[transition-state theory on r²SCAN+rVV10] single Au atom adsorbed at a close-packed step of Mo(110) (remark: this method missed its lab check on barriers; the slab's magnetism may be an artefact): edge-diffusion jump rate per path along the base of the step at 25 °C = 2.5e+07 s⁻¹, edge-diffusion jump rate per path along the base of the step at 100 °C = 2.2e+08 s⁻¹, edge-diffusion jump rate per path along the base of the step at 250 °C = 2.5e+09 s⁻¹, edge-diffusion jump rate per path along the base of the step at 400 °C = 9.8e+09 s⁻¹
[transition-state theory on r²SCAN+rVV10] single Ti atom adsorbed at a close-packed step of Cu(100) (remark: this method missed its lab check on barriers): edge-diffusion jump rate per path along the base of the step at 25 °C = 2.2e+08 s⁻¹, edge-diffusion jump rate per path along the base of the step at 100 °C = 1.5e+09 s⁻¹, edge-diffusion jump rate per path along the base of the step at 250 °C = 1.3e+10 s⁻¹, edge-diffusion jump rate per path along the base of the step at 400 °C = 4.3e+10 s⁻¹
[transition-state theory on r²SCAN+rVV10] single Ir adatom at a B-type step on Ir(111) with Mg in every other edge site (remark: this method missed its lab check on barriers; the adatom is metastable, as it's lower once it enters or rearranges the surface; the added element's arrangement is assumed): edge-diffusion jump rate per path along the base of the step at 25 °C = 0.57 s⁻¹, edge-diffusion jump rate per path along the base of the step at 100 °C = 190 s⁻¹, edge-diffusion jump rate per path along the base of the step at 250 °C = 140000 s⁻¹, edge-diffusion jump rate per path along the base of the step at 400 °C = 5.6e+06 s⁻¹
[transition-state theory on r²SCAN+rVV10 with PBEsol's prefactor] a single Rh adatom at an A step (with a square microfacet), with Sn in every second site of its edge, of Rh(111) (remark: this method missed its lab check on barriers; the slab's magnetism may be an artefact; the added element's arrangement is assumed): edge-diffusion jump rate per path along the base of the step at 25 °C = 34 s⁻¹, edge-diffusion jump rate per path along the base of the step at 100 °C = 5800 s⁻¹, edge-diffusion jump rate per path along the base of the step at 250 °C = 2e+06 s⁻¹, edge-diffusion jump rate per path along the base of the step at 400 °C = 5.1e+07 s⁻¹
[transition-state theory on r²SCAN+rVV10 with PBEsol's prefactor] a single Ru adatom at an A step (with a square microfacet), with Sn in every third site of its edge, of Ru(0001) (remark: this method missed its lab check on barriers; the adatom is metastable, as it's lower once it enters or rearranges the surface; the saddle is unconfirmed; functionals disagree on its spin; the slab's magnetism may be an artefact; the added element's arrangement is assumed): edge-diffusion jump rate per path along the base of the step at 25 °C = 1.8e-09 s⁻¹, edge-diffusion jump rate per path along the base of the step at 100 °C = 3.9e-05 s⁻¹, edge-diffusion jump rate per path along the base of the step at 250 °C = 3.4 s⁻¹, edge-diffusion jump rate per path along the base of the step at 400 °C = 1900 s⁻¹